DFT results

B1 magnesium oxide (100)/α-BaCu₂Se₂(100) junction | r2SCAN+rVV10 | work of separation: 0.732 J/m² | shortest distance across: 1.87 Å | interface dipole: -1.22 eV
α-Al(100)/trigonal AgScSe₂(101̄2) junction | r2SCAN+rVV10 (remark: this method failed a lab check: work of separation) | work of separation: 0.950 J/m²
Cmcm Zr3AlN(001) on P-6m2 MoC(10-10), fit 2 | r2SCAN+rVV10 | work of separation: 4.22 J/m² | shortest distance across: 1.98 Å | contact potential: -1.48 eV
D8m pentavanadium trisilicide (100)/tetragonal Ag₂BaGeS₄(001) junction | r2SCAN+rVV10 (remark: this method failed a lab check: work of separation) | work of separation: 2.60 J/m²
hexagonal cobalt(0001)/hexagonal Sr₃GaN₃(0001) junction | r2SCAN+rVV10 | shortest distance across: 1.91 Å | interface dipole: 2.78 eV
orthorhombic niobium monoboride (111)/cubic indium arsenide (110) junction, coincidence cell 2 | r2SCAN+rVV10 | shortest distance across: 2.04 Å | interface dipole: -0.288 eV
antifluorite beryllium carbide (111)/rhombohedral NaInSe₂(011̄2) | r2SCAN+rVV10 with HSE06 band edges | valence offset (film less substrate): 1.45 eV | conduction offset (film less substrate): 1.57 eV
a-Zr₀.₉Ta₀.₁O₂.₀₅ gate dielectric on gallium nitride | r2SCAN with hybrid band edges (remark: a learned potential made the glass) | hole barrier: 1.02 eV